Computed values

cubic Al (aluminium) (space group Fm-3m, no. 225), interstitial He diffusion, helium pressure of 1 bar, dilute limit assumed, ignoring compound formation by RPBE + harmonic transition-state theory on rescaled r2SCAN geometries and vibrations (remark: not checked against measurements; rough, as the barrier is comparable to kT) => log₁₀ of the permeability Φ (atoms m⁻¹ s⁻¹) at 100 °C -34.0, log₁₀ of the permeability Φ (atoms m⁻¹ s⁻¹) at 400 °C -11.3, log₁₀ of the permeability Φ (atoms m⁻¹ s⁻¹) at 800 °C -0.8
cubic WN (tungsten mononitride) (space group Pm-3m, no. 221), interstitial F diffusion, F on the N sublattice in equilibrium, displaced N ejected, ambient 1 bar of F₂, dilute-limit, compound formation neglected by PBEsol + harmonic transition-state theory on rescaled r2SCAN geometries and vibrations (remark: not checked against measurements; the lowest interstitial has a host atom off its site, which may take a high barrier to reach; in the undisturbed crystal it would dissolve less, bind to vacancies much more strongly and perhaps move faster; a lower path may have been missed; reaching this path from the most stable site may cost more; beyond the dilute limit, so only a formal value) => log₁₀ of the permeability Φ (atoms m⁻¹ s⁻¹) at 100 °C -31.7, log₁₀ of the permeability Φ (atoms m⁻¹ s⁻¹) at 400 °C -9.4, log₁₀ of the permeability Φ (atoms m⁻¹ s⁻¹) at 800 °C 1.0
hexagonal Ti₅Si₃ (pentatitanium trisilicide) (space group P6₃/mcm, no. 193), interstitial C diffusion, along the [001] axis of most rapid transport, exposed to CH₄ and H₂ at 1 bar each, treated as a dilute solid solution with no compound precipitation by PBEsol + harmonic transition-state theory on rescaled r2SCAN geometries and vibrations (remark: not checked against measurements; a lower path may have been missed; beyond the dilute limit, so only a formal value) => log₁₀ of the permeability Φ (atoms m⁻¹ s⁻¹) at 100 °C -6.6, log₁₀ of the permeability Φ (atoms m⁻¹ s⁻¹) at 400 °C 8.4, log₁₀ of the permeability Φ (atoms m⁻¹ s⁻¹) at 800 °C 15.6
cubic NiAl (nickel monoaluminide) (space group Pm-3m, no. 221), interstitial I diffusion, I replacing Al at rest, the Al atom kicked out, gas reference HI and H₂ at 1 bar each, dilute, no compounds formed by r2SCAN + harmonic transition-state theory (remark: not checked against measurements; the lowest interstitial has a host atom off its site, which may take a high barrier to reach; the small cell strains the interstitial, raising its energy; the small cell strains the saddle, raising its energy; one saddle of the network is mostly a move of host atoms, with an assumed prefactor; reaching this path from the most stable site may cost more) => log₁₀ of the permeability Φ (atoms m⁻¹ s⁻¹) at 100 °C -128.7, log₁₀ of the permeability Φ (atoms m⁻¹ s⁻¹) at 400 °C -63.7, log₁₀ of the permeability Φ (atoms m⁻¹ s⁻¹) at 800 °C -33.5
tetragonal Ta (elemental tantalum) (space group P4₂/mnm, no. 136), interstitial S diffusion, along the fastest direction [001], p(S₂) = 1 bar, assuming a dilute solution and no compound formation by PBEsol + harmonic transition-state theory on rescaled r2SCAN geometries and vibrations (remark: not checked against measurements; beyond the dilute limit, so only a formal value) => log₁₀ of the permeability Φ (atoms m⁻¹ s⁻¹) at 100 °C 22.0, log₁₀ of the permeability Φ (atoms m⁻¹ s⁻¹) at 400 °C 19.6, log₁₀ of the permeability Φ (atoms m⁻¹ s⁻¹) at 800 °C 18.7
cubic CoAl (cobalt monoaluminide) (space group Pm-3m, no. 221), interstitial P diffusion, at 1 bar P2, assuming a dilute solution and no compound formation by r2SCAN+rVV10 + harmonic transition-state theory on rescaled r2SCAN geometries and vibrations (remark: not checked against measurements; run without spin, though r2SCAN would give the crystal moments; the small cell strains the interstitial, raising its energy; the small cell strains the saddle, raising its energy) => log₁₀ of the permeability Φ (atoms m⁻¹ s⁻¹) at 100 °C -56.5, log₁₀ of the permeability Φ (atoms m⁻¹ s⁻¹) at 400 °C -23.5, log₁₀ of the permeability Φ (atoms m⁻¹ s⁻¹) at 800 °C -8.2
OsAl (space group Pm-3m), I migration by the interstitial mechanism, at rest I takes a site of Al and pushes that atom out, under 1 bar of I2, as if the solution stayed dilute and no compound formed by r2SCAN + harmonic transition-state theory (remark: not checked against measurements; the lowest interstitial has a host atom off its site, which may take a high barrier to reach; the small cell strains the interstitial, raising its energy; the small cell strains the saddle, raising its energy; one saddle of the network is mostly a move of host atoms, with an assumed prefactor; reaching this path from the most stable site may cost more) => log₁₀ of the permeability Φ (atoms m⁻¹ s⁻¹) at 100 °C -140.2, log₁₀ of the permeability Φ (atoms m⁻¹ s⁻¹) at 400 °C -70.2, log₁₀ of the permeability Φ (atoms m⁻¹ s⁻¹) at 800 °C -37.7
hexagonal NbSi₂ (niobium disilicide) (space group P6₂22, no. 180), interstitial C diffusion, along the fastest axis, parallel to the (001) plane, CH₄ and H₂ partial pressures of 1 bar each, dilute-solution approximation, compound formation neglected by PBEsol + harmonic transition-state theory on rescaled r2SCAN geometries and vibrations (remark: not checked against measurements) => log₁₀ of the permeability Φ (atoms m⁻¹ s⁻¹) at 100 °C -34.9, log₁₀ of the permeability Φ (atoms m⁻¹ s⁻¹) at 400 °C -7.1, log₁₀ of the permeability Φ (atoms m⁻¹ s⁻¹) at 800 °C 6.1
hexagonal Ti (titanium) (space group P6₃/mmc, no. 194), interstitial S diffusion, along the fastest axis, parallel to the (001) plane, H₂S and H₂ partial pressures of 1 bar each, dilute-solution approximation, compound formation neglected by RPBE + harmonic transition-state theory on rescaled r2SCAN geometries and vibrations (remark: not checked against measurements; beyond the dilute limit, so only a formal value) => log₁₀ of the permeability Φ (atoms m⁻¹ s⁻¹) at 100 °C 23.1, log₁₀ of the permeability Φ (atoms m⁻¹ s⁻¹) at 400 °C 21.8, log₁₀ of the permeability Φ (atoms m⁻¹ s⁻¹) at 800 °C 21.2
orthorhombic TiSi₂ (titanium disilicide) (space group Cmcm, no. 63), interstitial S diffusion, via kick-out of Si by S, along the fastest direction [001], p(H₂S) = p(H₂) = 1 bar, assuming a dilute solution and no compound formation by RPBE + harmonic transition-state theory on rescaled r2SCAN geometries and vibrations (remark: not checked against measurements; an unconverged hop may be higher) => log₁₀ of the permeability Φ (atoms m⁻¹ s⁻¹) at 100 °C -57.2, log₁₀ of the permeability Φ (atoms m⁻¹ s⁻¹) at 400 °C -22.9, log₁₀ of the permeability Φ (atoms m⁻¹ s⁻¹) at 800 °C -6.9
hexagonal TaSi₂ (tantalum disilicide) (space group P6₂22, no. 180), interstitial O diffusion, fastest direction, in the (001) plane, at 1 bar O₂, assuming a dilute solution and no compound formation by r2SCAN+rVV10 + harmonic transition-state theory on rescaled r2SCAN geometries and vibrations (remark: not checked against measurements; reaching this path from the most stable site may cost more) => log₁₀ of the permeability Φ (atoms m⁻¹ s⁻¹) at 100 °C 12.9, log₁₀ of the permeability Φ (atoms m⁻¹ s⁻¹) at 400 °C 14.9, log₁₀ of the permeability Φ (atoms m⁻¹ s⁻¹) at 800 °C 15.9
cubic NiSi₂ (nickel disilicide) (space group Fm-3m, no. 225), interstitial N diffusion, at 1 bar N₂, assuming a dilute solution and no compound formation by RPBE + harmonic transition-state theory on rescaled r2SCAN geometries and vibrations (remark: not checked against measurements) => log₁₀ of the permeability Φ (atoms m⁻¹ s⁻¹) at 100 °C -9.1, log₁₀ of the permeability Φ (atoms m⁻¹ s⁻¹) at 400 °C 3.2, log₁₀ of the permeability Φ (atoms m⁻¹ s⁻¹) at 800 °C 8.9
tetragonal AlTiN₂ (space group I4₁/amd, no. 141), interstitial P diffusion, P on the N site with that N atom displaced, fastest direction, in the (001) plane, 1 bar P2, dilute limit, no compound formation by RPBE + harmonic transition-state theory on rescaled r2SCAN geometries and vibrations (remark: not checked against measurements; the small cell strains the interstitial, raising its energy; the small cell strains the saddle, raising its energy; one saddle of the network is mostly a move of host atoms, with an assumed prefactor) => log₁₀ of the permeability Φ (atoms m⁻¹ s⁻¹) at 100 °C -92.8, log₁₀ of the permeability Φ (atoms m⁻¹ s⁻¹) at 400 °C -43.7, log₁₀ of the permeability Φ (atoms m⁻¹ s⁻¹) at 800 °C -21.0
orthorhombic Ni₂Si (dinickel silicide) (space group Pnma, no. 62), interstitial B diffusion, along the [010] axis of most rapid transport, exposed to B₂H₆ and H₂ at 1 bar each, treated as a dilute solid solution with no compound precipitation by r2SCAN + harmonic transition-state theory (remark: not checked against measurements; reaching this path from the most stable site may cost more) => log₁₀ of the permeability Φ (atoms m⁻¹ s⁻¹) at 100 °C -7.8, log₁₀ of the permeability Φ (atoms m⁻¹ s⁻¹) at 400 °C 7.8, log₁₀ of the permeability Φ (atoms m⁻¹ s⁻¹) at 800 °C 15.2
cubic AlMo₃ (space group Pm-3n, no. 223), interstitial Ar diffusion, argon pressure of 1 bar, dilute limit assumed, ignoring compound formation by PBEsol + harmonic transition-state theory on rescaled r2SCAN geometries and vibrations (remark: not checked against measurements) => log₁₀ of the permeability Φ (atoms m⁻¹ s⁻¹) at 100 °C -153.4, log₁₀ of the permeability Φ (atoms m⁻¹ s⁻¹) at 400 °C -78.4, log₁₀ of the permeability Φ (atoms m⁻¹ s⁻¹) at 800 °C -43.6
hexagonal HfB₂ (hafnium diboride) (space group P6/mmm, no. 191), interstitial F diffusion, along the fastest axis, parallel to the (001) plane, HF and H₂ partial pressures of 1 bar each, dilute-solution approximation, compound formation neglected by PBEsol + harmonic transition-state theory on rescaled r2SCAN geometries and vibrations (remark: not checked against measurements) => log₁₀ of the permeability Φ (atoms m⁻¹ s⁻¹) at 100 °C -82.7, log₁₀ of the permeability Φ (atoms m⁻¹ s⁻¹) at 400 °C -38.0, log₁₀ of the permeability Φ (atoms m⁻¹ s⁻¹) at 800 °C -17.1
RuTi (space group Pm-3m), N migration by the interstitial mechanism, under 1 bar of N2, as if the solution stayed dilute and no compound formed by PBEsol + harmonic transition-state theory on rescaled r2SCAN geometries and vibrations (remark: not checked against measurements) => log₁₀ of the permeability Φ (atoms m⁻¹ s⁻¹) at 800 °C 11.0
tetragonal MoSi₂ (moly disilicide) (space group I4/mmm, no. 139), interstitial P diffusion, via kick-out of Si by P, along the fastest direction [001], p(PH₃) = p(H₂) = 1 bar, assuming a dilute solution and no compound formation by RPBE + harmonic transition-state theory on rescaled r2SCAN geometries and vibrations (remark: not checked against measurements) => log₁₀ of the permeability Φ (atoms m⁻¹ s⁻¹) at 100 °C -66.7, log₁₀ of the permeability Φ (atoms m⁻¹ s⁻¹) at 400 °C -26.4, log₁₀ of the permeability Φ (atoms m⁻¹ s⁻¹) at 800 °C -7.5
hexagonal NbN (niobium(III) nitride) (space group P-6m2, no. 187), interstitial O diffusion, along the [001] axis of most rapid transport, exposed to H₂O and H₂ at 1 bar each, treated as a dilute solid solution with no compound precipitation by PBEsol + harmonic transition-state theory on rescaled r2SCAN geometries and vibrations (remark: not checked against measurements; a lower path may have been missed) => log₁₀ of the permeability Φ (atoms m⁻¹ s⁻¹) at 100 °C -56.7, log₁₀ of the permeability Φ (atoms m⁻¹ s⁻¹) at 400 °C -22.4, log₁₀ of the permeability Φ (atoms m⁻¹ s⁻¹) at 800 °C -6.4
hexagonal VSi₂ (vanadium disilicide) (space group P6₂22, no. 180), interstitial S diffusion, S replacing and ejecting Si, fastest direction in the (001) plane, under 1 bar H₂S + 1 bar H₂, assuming dilute solution and no compound by RPBE + harmonic transition-state theory on rescaled r2SCAN geometries and vibrations (remark: not checked against measurements; an unconverged hop may be higher; reaching this path from the most stable site may cost more) => log₁₀ of the permeability Φ (atoms m⁻¹ s⁻¹) at 100 °C -60.1, log₁₀ of the permeability Φ (atoms m⁻¹ s⁻¹) at 400 °C -24.8, log₁₀ of the permeability Φ (atoms m⁻¹ s⁻¹) at 800 °C -8.4
TaB2 (space group P6/mmm), O migration by the interstitial mechanism, in the fastest direction, within the (001) plane, under 1 bar each of H2O and H2, as if the solution stayed dilute and no compound formed by r2SCAN + harmonic transition-state theory (remark: not checked against measurements; the real crystal is probably full of vacancies, unlike this ideal one; a lower path may have been missed) => log₁₀ of the permeability Φ (atoms m⁻¹ s⁻¹) at 100 °C -44.0, log₁₀ of the permeability Φ (atoms m⁻¹ s⁻¹) at 400 °C -15.5, log₁₀ of the permeability Φ (atoms m⁻¹ s⁻¹) at 800 °C -2.2